1. calcium-doped Hf0.5Zr0.5O2 in the polar Pca2_1 phase, Ca on 3.12% of cation sites with compensating V_O on 1.56% of O sites, (001) film, biaxial strain ε = +1%, one quasi-random cation arrangement in a Zr16Hf15CaO63 cell: r²SCAN+rVV10 volume/cation 34.15 Å3, mean displacement of the anions along the polar axis from the cubic fluorite positions 0.266 Å, average in-plane stress (positive = tensile, negative = compressive) 4.3 GPa
2. interstitial O in non-crystalline In-Zn oxide of metal ratio In:Zn = 1:2, charge -2, as an oxide ion, with O bonded to Zn at 2.03 Å, In at 2.15 Å, In at 2.18 Å, In at 2.29 Å: r2SCAN meta-GGA (remark: a learned potential made the glass) largest harmonic vibrational wavenumber with only the defect atoms free to move 511 1/cm, AIM charge q(O) of that atom -1.31 e
3. dissociation step *CHNH2 → *NH2 + *CH on the (111) facet of NiSi terminated by both Ni and Si: rev-vdW-DF2 (remark: this method missed its lab check) activation barrier relative to the adsorbed reactant 0.70 eV
4. amorphous HfO2 with 6.7 OH per nm², C atom (bonded to 3 H and C; one of 2 alike) of intact adsorbed acetylacetone (enol), coverage 0.84 per nm²: r²SCAN ΔSCF on r²SCAN+rVV10 geometries (remark: not checked against measurements; one small patch, and a learned potential made the glass) C 1s CLS (zero at C attached to 3 H and C in gas-phase acacH, with a heavy-atom bond length of 1.50 Å) -0.93 eV, initial-state part of the C 1s shift (relative to C bonded to 3 H and C in gaseous Hacac, 1.50 Å from its heavy neighbour) 0.27 eV, final-state (screening) part of the C 1s shift (relative to C bonded to 3 H and C in gaseous Hacac, 1.50 Å from its heavy neighbour) -1.20 eV
5. dissociative electron capture by gaseous IrClBr3 to give IrBr3⁻ and atomic chlorine: r²SCAN-D4//ωB97X-D3(BJ) (remark: not checked against measurements; a ground state's spin is unsure) thermochemical threshold at 0 K -0.61 eV
6. amorphous oxide of In and Ga in the atomic ratio 3:1, In atom (bonded to 5 O at 2.13 to 2.20 Å), pristine, quenched model 1: r²SCAN with semicore states (remark: such values missed their lab check, which had only other elements; a learned potential made the glass) nuclear quadrupole interaction constant C_Q(¹¹⁵In) 186 MHz
7. gas-phase dissociative ionization e⁻ + InMe2(acac) → InMe(acac) + CH3⁺ + 2 e⁻, acac: acetylacetonato: PBE0-D3(BJ)//ωB97X-D3(BJ) (remark: not checked against measurements) thermochemical threshold at 0 K 12.71 eV
8. tetragonal rutile tin dioxide, Au interstitial (Au_i): HSE06 hybrid DFT (remark: a lower state may be missing; spin-orbit coupling matters here, and is left out; less sure for a partly filled d or f shell; a charge may not be stable; the host's gap may be too narrow; this method missed its lab check) transition level ε(3+/2+) measured from the VBM 1.37 eV, transition level ε(3+/2+) measured down from the CBM 1.49 eV, transition level ε(2+/+) measured from the VBM 1.54 eV, transition level ε(2+/+) measured down from the CBM 1.32 eV
9. the Σ83 (735)[11-2] symmetric tilt grain boundary in fcc Au: r2SCAN meta-GGA (remark: not checked against measurements) work of separation relative to the crystal's relaxed free surfaces 1.65 J/m^2, Griffith work of fracture of the perfect crystal on the boundary planes 2.02 J/m^2
10. LaPd2Sb2 (space group P4/nmm), r2SCAN structure: r2SCAN meta-GGA average Fermi velocity 6.60 ×10⁵ m/s
11. one Co atom on free-standing monolayer 1T-TiS2 with one S vacancy in the upper face, where it lands from below: r²SCAN+rVV10 (remark: this method missed its lab check) out-of-plane position relative to the sheet center plane -1.58 Å
12. cluster of 4 rhodium atoms on an octahedrally coordinated (1T) SnS2 monolayer, lowest in energy among the heaped or upright isomers: r²SCAN+rVV10 minimum Rh–Rh distance within the cluster 2.46 Å, minimum distance to surface S atoms 2.24 Å, net Bader charge of the cluster 0.62 e, total Hirshfeld spin moment of the cluster 2.2 Bohr magnetons, E_adh (vs. isolated cluster at its as-adsorbed geometry, positive if bound) 6.29 eV
13. bare WC(0001), ending in W, reaction Ru(EtCp)2 → C14H17Ru* + H* (by C-H scission; Ru(EtCp)2 = bis(ethylcyclopentadienyl)ruthenium) at a full inhibitor layer of aniline (bound by aniline → C6H6N* + ½ H2; 3.4 per nm²), 0.88 nm² surface unit cell: optB88-vdW//r²SCAN+rVV10 (remark: not checked against measurements; an unconfirmed saddle; crowded by its periodic images; other bonds change too) activation barrier relative to the adsorbed state 1.83 eV
14. (21-32) twinning boundary in the WC-type phase of TaN: LAK + Landauer transport (remark: the same calculation in r2SCAN missed its lab check on pure metals' clean boundaries; sensitive to the cell, as the crystal has few channels) resistance-area product 140 fΩ m², R̄ 78.5 %, areal Landauer conductance 0.005619 ×10¹⁵ S/m²
15. InP (space group F-43m) doped with Cd to 1.2×10²¹ cm⁻³ (6.25% substitution of In), neutral dopant repeated periodically, cell clamped at the dopant-free r2SCAN+rVV10 lattice, SO coupling ignored: HSE06 on r²SCAN geometries (remark: not checked against measurements) VBM position above EF 0.266 eV, height of the conduction-band minimum (CBM) above the Fermi energy 1.623 eV
16. gaseous Ga(hfac), name: (hexafluoroacetylacetonato)gallium: binary-encounter-Bethe (BEB) theory on Hartree-Fock orbitals with an ωB97M-V threshold (remark: not checked against measurements) maximum total electron-impact ionization cross section 17.5 Å², peak position of the electron-impact ionization cross section 108 eV
17. the reaction Si2Cl6* → SiCl2SiCl3* + Cl* on Si-terminated hexagonal MoSi2(10-11): RPBE//rev-vdW-DF2 (remark: not checked against measurements) reaction energy with each species adsorbed separately -0.07 eV
18. α-Al2O3 (space group R-3c), C on O's site, charge 0, C2 symmetry, local vibrational mode: the only one: r2SCAN meta-GGA (remark: may lie within the host's longitudinal optical band) fractional contribution of the defect's carbon atom to the kinetic energy of the mode 0.70, fractional contribution to the mode's kinetic energy from the larger contributor of 2 aluminum atoms 1.93 Å from the defect's carbon 0.07, mode kinetic energy fraction on Al at 1.93 Å from the defect C atom (lower value of 2 such neighbors) 0.07, angle of the mode eigenvector to the crystallographic c axis at the defect's carbon atom 43 deg
19. reaction 3 Rh(CH2CHCH2)3(g) + 2 Si2H6(g) → Rh3Si4(s) + 9 CH3CHCH2(g) + 3/2 H2(g): RPBE//rev-vdW-DF2 (remark: this method missed its lab check, putting depositions too far uphill) reaction energy (electronic) -12.22 eV, Gibbs reaction energy at 200 °C, all gases at 1 bar each -16.11 eV, Gibbs reaction energy at 300 °C, all gases at 1 bar each -17.01 eV, Gibbs reaction energy at 400 °C, all gases at 1 bar each -17.88 eV
20. TiN(111), with a full layer of O in the places of the next N, and H on one O in three versus methylated amorphous SiO2 (a model of SiOCH), with 2.8 Si-CH3 and 1.4 OH per nm², initial uptake of bis(ethylcyclopentadienyl)ruthenium after the inhibitor bis(dimethylamino)dimethylsilane (100 Pa; a layer with a one-molecule gap in each cell wherever it stays, which leaves SiOCH with none), gas-phase precursor at a pressure of 10 Pa: transition-state theory on optB88-vdW//r²SCAN+rVV10 (no better than guessing on published processes) (remark: r2SCAN+rVV10 missed its lab check on sticking probabilities; first steps on ideal surfaces, not a film's selectivity; one patch of a glass that a learned potential made; the limits are for a further step that takes 1 s or no time; the slab may have a lower form; this approach missed its lab check on selectivity; uptake on SiOCH may be too high; uptake on oxidised TiN is rough) log₁₀ of uptake rate on oxidized TiN over SiOCH (lower limit, 150 °C) 2.2, upper end of the estimated range of log10 of the oxidized TiN to SiOCH uptake rate ratio at 150 °C 18.1
21. amorphous In-Zn oxide (In:Zn = 5:1), O atom (bonded to 1 In and 2 Zn; 3.73 Å from the defect) at an O vacancy (charge +2; the missing O was bonded to 1 In and 2 Zn; nearest metals In at 2.4 Å, Zn at 2.4 Å, Zn at 2.7 Å, In at 3.6 Å and In at 3.7 Å): r2SCAN meta-GGA (remark: such values missed their lab check; a learned potential made the glass) ¹⁷O quadrupolar coupling constant C_Q 5.11 MHz, EFG tensor asymmetry 0.19
22. wurtzite GaN co-doped with Zn (16.7% of cation sites) and Nb (8.33% of cation sites), no applied stress, one SQS realization with cell contents Ga36Zn8Nb4N48, uniformly poled (one domain): DFT-LDA (remark: the same calculation in r2SCAN+rVV10 missed its lab check) d33 4.0 pm/V, d31 -1.8 pm/V, d15 -3.2 pm/V, d33,f piezo coefficient of a clamped thin film (c-axis direction) 2.84 pm/V
23. Cu2O(100) with 5.6 bridging OH per nm² (a model of copper's native oxide), carrying the product of Ru(EtCp)2 → C14H17Ru* + H* (by C-H scission, and then H2O leaves to the gas, taking the surface's OH with it), H2 adsorbed, 1.43 nm² surface unit cell: HSE06-D3(BJ)//r²SCAN+rVV10 (remark: not checked against measurements; the precursor's own reaction is doubtful; the reference surface relaxed to a lower form) molecular E_ads, negative for exothermic adsorption -0.13 eV
24. cubic copper (Cu) (space group No. 225), Cu vacancy at the 1/2⟨110⟩ edge dislocation, b = 1/2⟨110⟩, line direction ⟨112⟩, slip plane (111), defect spacing of 8.7 Å along the line: DFT (PBEsol) (remark: the same calculation in r2SCAN missed its lab check) segregation energy to the dislocation, sign chosen so that positive means attraction 0.34 eV